First-principles data

bare tungsten(110), reaction [C4H11OSi]* + Hf(NMe2)4 → NMe2* + [C4H11OSi]Hf(NMe2)3* (Hf(NMe2)4 = tetrakis(dimethylamido)hafnium) at a full inhibitor layer of methoxytrimethylsilane (bound by SiMe3(OMe) → SiC4H11O* + ½ H2; 2.7 per nm²), 1.48 nm² cell / optB88-vdW//r²SCAN+rVV10 (remark: not checked against measurements; an unconfirmed saddle) / transition-state energy (relative to the separated reactants) 1.26 eV / activation barrier (from the adsorbed state) 2.06 eV
bare Ru(0001), reaction HfCp(NMe2)3 → C11H22HfN3* + H* (by C-H scission; HfCp(NMe2)3 = (cyclopentadienyl)tris(dimethylamido)hafnium) at a full inhibitor layer of 1,2,4-triazole (bound by triazole → C2H3N3*; 3.8 per nm²), less one molecule per cell,, 1.57 nm² cell / optB88-vdW//r²SCAN+rVV10 (remark: not checked against measurements) / transition-state energy (relative to the separated reactants) -0.34 eV / activation barrier (from the adsorbed state) 0.96 eV / shift of the transition-state energy by the inhibitor (inhibited less uninhibited surface, each at its best site) 1.84 eV / reaction energy (from the separated reactants to the adsorbed products) -1.00 eV
bare copper(111), reaction Ru(EtCp)2 → Ru(EtCp)* + EtCp* (Ru(EtCp)2 = bis(ethylcyclopentadienyl)ruthenium) at a full inhibitor layer of pyrrole (bound by pyrrole → C4H4N* + ½ H2; 4.0 per nm²), 1.48 nm² cell / optB88-vdW//r²SCAN+rVV10 (remark: not checked against measurements; from a constrained structure, not a true saddle; the inhibitors move aside, over an unknown barrier) / transition-state energy (relative to the separated reactants) 2.51 eV / activation barrier (from the adsorbed state) 3.75 eV / shift of the transition-state energy by the inhibitor (inhibited less uninhibited surface, each at its best site) 2.74 eV
beta-Si₃N₄ (0001) with 6.0 OH and 6.0 NH groups per nm², reaction O-H* + MoO2Cl2 → O-MoO2Cl* + HCl at a full inhibitor layer of bis(dimethylamino)dimethylsilane (bound by SiMe2(NMe2)2 + H* → SiC4H12N* + C2H7N; 2.0 per nm²), 1.50 nm² cell / optB88-vdW//r²SCAN+rVV10 (remark: not checked against measurements; an unconfirmed saddle; the slab has a lower form) / transition-state energy (relative to the separated reactants) 1.05 eV / activation barrier (from the adsorbed state) 1.71 eV